Calculated properties

compound & system & method & average volume per atom [Å^3/atom] \\
\hline
CuAu-ordered Ga$_{0.5}$Al$_{0.5}$N & at 4 GPa & PET-OMAD-S (machine-learned potential) & 11 \\